Calculated properties

crystal  space group  case  functional  remark  calculated largest gap near EF [eV]  calculated E_gap (HOMO-LUMO) [eV]  total magnetic moment per cell [μB]  highest spin moment of any atom [μB]
CaGe2O5  P-1  Nb substituting for Ca, 25% Nb  HSE06  doubtful: the cell isn't fully relaxed  2.425  0.000  2.25  1.177